Task: estimate the r²SCAN+rVV10 result for Te substituting for Se in HfSn2Se6 (R-3) (1 in 24).
Answer: calculated largest energy gap near the Fermi level 0.382 eV and calculated energy of the lowest unoccupied state relative to the highest occupied state 0.382 eV

Q: What does HSE06 give for monoclinic SnGe$_5$Te$_6$ (Pm)?
A: The calculated largest energy gap near the Fermi level is 0.777 eV and the calculated energy of the lowest unoccupied state relative to the highest occupied state is 0.777 eV.

Q: What does HSE06 give for a neutral O vacancy (next to 1 Cd and 3 Sc) in Sc4CdZnO8 (F-43m) (28-atom cell)?
A: The calculated largest energy gap near the Fermi level is 2.787 eV and the calculated energy of the lowest unoccupied state relative to the highest occupied state is 2.787 eV.

Task: estimate the HISS result for an isolated sheet of Pt$_2$SSe$_3$.
Answer: calculated largest energy gap near the Fermi level 2.419 eV and calculated energy of the lowest unoccupied state relative to the highest occupied state 2.419 eV

Task: estimate the AM05 result for Ag replacing Cu in trigonal YScCu$_2$O$_4$ (P$\bar{3}$m1) (1 of 8 replaced).
Answer: calculated largest energy gap near the Fermi level 2.425 eV and calculated energy of the lowest unoccupied state relative to the highest occupied state 2.425 eV

Q: What does B3PW91 give for Pb replacing Ge in monoclinic GeCu$_2$O$_4$ (C2/c) (1 of 4 replaced)?
A: The calculated largest energy gap near the Fermi level is 2.027 eV, the calculated energy of the lowest unoccupied state relative to the highest occupied state is 2.027 eV, the M$_{tot}$ per cell is 0.000 Bohr magnetons and the largest local magnetic moment (spin contribution) is 0.714 Bohr magnetons.

Task: estimate the HSE06 result for a neutral I-site vacancy (next to 2 Mg) in tetragonal Cs$_2$MgI$_4$ (I4/mmm) (35-atom supercell).
Answer: calculated largest energy gap near the Fermi level 3.449 eV and calculated energy of the lowest unoccupied state relative to the highest occupied state 0.000 eV

Experimentally, undoped ZnMoO4 (wolframite, P2/c) has a band gap of 3.22 eV.
Q: What does HSE06 give for Cr replacing Mo in monoclinic ZnMoO$_4$ (P2$_1$/c) (1 of 4 replaced)?
A: The calculated largest energy gap near the Fermi level is 4.675 eV and the calculated energy of the lowest unoccupied state relative to the highest occupied state is 4.675 eV.